Ru-Ni-Cu compound Ru2Ni3Cu2 (#166), point defect Au(Ni) (next to 12 Ni), doped with 16.7% gold
functional: DFT-PBEsol
density of states within about 0.4 eV of the Fermi level: 1.175 states/eV per atom
largest spin moment on one atom: 0.664 μB

orthogersdorffite (nickel arsenide sulfide), (010) slab, slab thickness = 16.8 Å
functional: DFT-r2SCAN
work function: 5.00 eV

lanthanum yttrium oxide (LaY3O6) (#146), point defect Vac(Y)^{0} (site 3 of 3), 70-atom cell, chemical potentials of the pure elements
functional: DFT-PBEsol
defect formation energy: 13.28 eV

Co-Ni-Cu-Al compound CoNiCuAl3 (#99), (110) slab, slab thickness = 6.1 Å
functional: DFT-HSE06
remark: doubtful
largest spin moment on one atom: 1.594 μB

LaSeO3F (#11), (001) slab, slab thickness = 6.7 Å
functional: DFT-PBEsol
electron affinity: 1.69 eV

KTiS2 (R3m), (11-20) surface, 7.1 Å film
functional: DFT-r2SCAN
ionization potential: 2.16 eV

Fe-Co-Al compound Fe4CoAl5 (#123), point defect Au(Co), 1/4 substitution
functional: BEEF-vdW
remark: doubtful
net spin moment of the cell: 9.09 μB

CrAl (P4/nmm), (001) surface, 11.6 Å film
functional: DFT-r2SCAN
surface energy: 1.26 J/m²